Task: estimate the r2SCAN on HSE06 geometries result for a complex of a Ga vacancy and Sn replacing Ga in GaN (charge -1, spin 1/2, about C1 symmetry, nucleus: Ga with 4 N at 1.92 to 1.95 Å, 1.93 Å from the atom with the most spin).
Answer: CQ(⁶⁹Ga) -13.7 MHz and spin-up minus spin-down electron count in the atom's Voronoi cell -0.005 electrons

Task: estimate the r2SCAN on HSE06 geometries result for N replacing O in monoclinic InGaZnO4 (space group P2/m, monoclinic) (Ga and Zn ordered in rows, charge +1, spin 1, on the O site with 2 Ga and 2 Zn at a mean 1.99 Å, about Cs symmetry, nucleus: Ga with 4 O at 1.84 to 1.88 Å, 2.67 Å from the atom with the most spin) (remark: this charge is never the stable one).
Answer: CQ(⁶⁹Ga) -8.10 MHz and spin-up minus spin-down electron count in the atom's Voronoi cell -0.002 electrons

Q: What does HSE06 give for Ti on Ga's site next to a vacancy of Ga in beta-Ga2O3 (space group C2/m) (charge 0, spin 1, on the Ga site with 4 O at a mean 1.84 Å and the Ga site with 4 O at a mean 1.84 Å, about C2h symmetry, nucleus: Ga with 6 O at 1.92 to 2.08 Å, 1.98 Å from the atom with the most spin, mean of 4 alike)?
A: The CQ(⁶⁹Ga) is 11.9 MHz, the EFG asymmetry parameter η is 0.18, the spin-up minus spin-down electron count in the atom's Voronoi cell is -0.006 electrons, the net s-electron spin within the atom's projector augmented-wave sphere is -0.005 electrons, the p-orbital spin population in the atom's PAW sphere is -0.007 electrons and the integrated d spin density inside the atomic PAW sphere is 0.002 electrons.